CO(ads) on TiN(111) with oxygen termination (1 ML, next nitrogen sites) and an H:O ratio of 1:3 in the terminating layer, H being bound to O, molecularly adsorbed at 1.08 per nm² / r2SCAN+rVV10 (remark: an idealized termination) / shortest nonbonded C···Ti distance between adsorbate C and surface Ti 3.52 angstrom / maximum adsorption-induced C–O bond length change 0.001 angstrom